Calculated properties

* Au₃BaGe (space group P4/nmm), dilute-limit Nb incorporation: r2SCAN meta-GGA (remark: it replaces Au) dissolution enthalpy under solute-saturated conditions 1.83 eV, volume change 6.6 Å³ per solute atom, magnetic moment of the solute atom 1.0 Bohr magnetons
* AlTi₃C₂ (space group P6₃/mmc), dilute-limit Ir incorporation: r2SCAN meta-GGA (remark: it replaces Al) dissolution enthalpy under solute-saturated conditions 1.58 eV, volume change -2.7 Å³ per solute atom
* Ni₂₀Ta₃B₆ (space group Fm3̄m), dilute-limit Al incorporation: r2SCAN meta-GGA (remark: it replaces Ta) dissolution enthalpy under solute-saturated conditions 0.17 eV, volume change -3.6 Å³ per solute atom
* hexagonal YSi₂, dilute-limit Sc incorporation: r2SCAN meta-GGA (remark: it replaces Y) dissolution enthalpy under solute-saturated conditions 0.50 eV, volume change -5.8 Å³ per solute atom
* Heusler SnNi₂Mg, dilute-limit Au incorporation: r2SCAN meta-GGA (remark: it replaces Sn) dissolution enthalpy under solute-saturated conditions 0.74 eV, volume change -2.7 Å³ per solute atom
* Sc2Rh5ZnB2 (space group P4/mbm), dilute N solute on B's site: r2SCAN meta-GGA dissolution enthalpy under solute-saturated conditions 3.23 eV, volume change -0.4 Å³ per solute atom
* Nb₂CS MAX phase, dilute Ti(Nb): r2SCAN meta-GGA dissolution enthalpy under solute-saturated conditions -0.06 eV, volume change -2.0 Å³ per solute atom
* Ti3P-type Nb₃Si, dilute B(Si): r2SCAN meta-GGA dissolution enthalpy under solute-saturated conditions 0.75 eV, volume change -7.9 Å³ per solute atom
* Sn₂Mg₄Sr (space group P4₂/mnm), dilute-limit Cu incorporation: r2SCAN meta-GGA (remark: it replaces Mg) dissolution enthalpy under solute-saturated conditions 0.95 eV, volume change -14.5 Å³ per solute atom
* tetragonal Cr₂B, dilute-limit Si incorporation: r2SCAN meta-GGA (remark: it replaces Cr) dissolution enthalpy under solute-saturated conditions 0.70 eV, volume change 0.7 Å³ per solute atom
* Ta3Ge (space group I-4), dilute P solute: r2SCAN meta-GGA (remark: it replaces Ge) dissolution enthalpy under solute-saturated conditions 0.09 eV, volume change -4.3 Å³ per solute atom
* VTi₇N₈ (space group Fm3̄m), dilute-limit Sr incorporation: r2SCAN meta-GGA (remark: it replaces V) dissolution enthalpy under solute-saturated conditions 3.86 eV, volume change 13.6 Å³ per solute atom
* B2 NiAl (space group Pm-3m), dilute Mo solute: r2SCAN meta-GGA (remark: it replaces Ni) dissolution enthalpy under solute-saturated conditions 1.24 eV, volume change 8.3 Å³ per solute atom
* L12 MnNi3 (space group Pm-3m), dilute Al solute: r2SCAN meta-GGA (remark: it replaces Mn) dissolution enthalpy under solute-saturated conditions 0.06 eV, volume change -1.2 Å³ per solute atom
* Pd₂Mg₅ (space group P6₃/mmc), dilute-limit Cu incorporation: r2SCAN meta-GGA (remark: it replaces Pd) dissolution enthalpy under solute-saturated conditions 0.06 eV, volume change -2.4 Å³ per solute atom
* fluorite-type CoSi2 (space group Fm-3m), dilute W solute: r2SCAN meta-GGA (remark: it replaces Si) dissolution enthalpy under solute-saturated conditions 1.19 eV, volume change 6.4 Å³ per solute atom
* NbAs (space group I41md), dilute Pd solute: r2SCAN meta-GGA (remark: it replaces Nb) dissolution enthalpy under solute-saturated conditions 1.82 eV, volume change 1.5 Å³ per solute atom
* eta-AuSn4 (space group Ccce), dilute Ru solute: r2SCAN meta-GGA (remark: it replaces Au) dissolution enthalpy under solute-saturated conditions -0.30 eV, volume change -12.8 Å³ per solute atom
* Hf5Ge3 (space group P63/mcm), dilute As solute: r2SCAN meta-GGA (remark: it replaces Ge) dissolution enthalpy under solute-saturated conditions 0.26 eV, volume change -0.8 Å³ per solute atom
* Y₂C₃ (space group I4̄3d), dilute O(C): r2SCAN meta-GGA dissolution enthalpy under solute-saturated conditions 3.03 eV, volume change -1.5 Å³ per solute atom, vacancy–solute binding energy at the most strongly binding neighbor site 2.43 eV
* W5Si3-type Cr₅Si₃, dilute-limit Ir incorporation: r2SCAN meta-GGA (remark: it replaces Cr) dissolution enthalpy under solute-saturated conditions 0.83 eV, volume change 3.6 Å³ per solute atom, magnetic moment of the solute atom 0.1 Bohr magnetons
* GaZrPt₂ (space group Cmcm), dilute-limit Ba incorporation: r2SCAN meta-GGA (remark: it replaces Zr) dissolution enthalpy under solute-saturated conditions 2.70 eV, volume change 14.2 Å³ per solute atom
* TaHf₅C₆ (space group C2/m), dilute-limit Si incorporation: r2SCAN meta-GGA (remark: it replaces C) dissolution enthalpy under solute-saturated conditions 3.10 eV, volume change 11.5 Å³ per solute atom
* C40 TaSi2 (space group P6222), dilute La solute: r2SCAN meta-GGA (remark: it replaces Ta) dissolution enthalpy under solute-saturated conditions 5.15 eV, volume change 20.2 Å³ per solute atom, vacancy–solute binding energy at the most strongly binding neighbor site 1.60 eV